First-principles data

At the GGA-PBE level, rock-salt PbTe (space group Fm-3m) (-1% uniaxial strain along [001]) shows a lowest optical phonon at the zone centre (negative if imaginary) of 23.57 cm⁻¹.
According to TASK, In3AlSc2N6 (space group C2/m, no. 12) (+3.38% shear, axes [100] and [010]) has a calculated smallest direct gap of 3.341 eV.
According to MACE-MPA-0 (machine-learned potential), Ta2S5 (space group I4/mmm, no. 139) (remark: without LO-TO splitting) has a top optical phonon of 501 cm⁻¹.
According to MACE-MPA-0 (machine-learned potential), Sn3Ge3N8 (space group R-3m) has an energy of formation of 0.13 eV per atom.